First-principles data

| compound | space group | theory | a-axis lattice constant [angstrom] | c-axis length [angstrom] | mass per unit volume [g/cm^3] | mean nearest-neighbour distance [angstrom] |
|---|---|---|---|---|---|---|
| Cd2SeTe | R3m | DFT (r2SCAN) | 4.488 | 21.99 | 5.602 | 2.703 |